Pb₂SnO₆ (#12); GGA-PBEsol; formation enthalpy -1.12 eV atom⁻¹
SnCd₅S₄Te₂ (#156); r2SCAN meta-GGA; formation enthalpy -0.58 eV atom⁻¹
Pb4GeTe5 (I4/mmm), on the lattice of Pb4SnTe5; optB88-vdW; computed minimum direct band gap 0.760 eV
GaSrN (#129), -2% axial strain in the [100] direction; r2SCAN meta-GGA; V/N 18.5 A^3/atom